First-principles data

HSE06-D3(BJ)//r2SCAN+rVV10 predicts that the reaction O-H* + InMe3 → O-InMe2* + CH4 (InMe3 = trimethylindium) at a full inhibitor layer of butanethiol (bound by BuSH + OH* → C4H9S* + H2O; 3.3 per nm²), less one molecule per cell, on non-crystalline HfO₂ with 6.7 surface OH groups per square nanometer (simulation cell cross-section 1.19 nm²) (remark: not checked against measurements; one patch of a glass that a learned potential made) has an energy of the transition state with respect to the separated reactants of -0.28 eV, an activation barrier relative to the adsorbed state of 0.83 eV, an inhibitor-induced shift in transition-state energy (inhibited minus uninhibited surface, each at its best site) of 0.55 eV, a reaction energy to the adsorbed products, relative to the separated reactants of -1.90 eV and a reaction energy from the separated reactants to the separated products of -1.71 eV.